Computed values

compound  space group  method  electron band mass [m_e]
tetragonal CdZnS₂  #115  r²SCAN  0.17
ZnHfF6  Fm-3m  GGA-PBEsol  0.58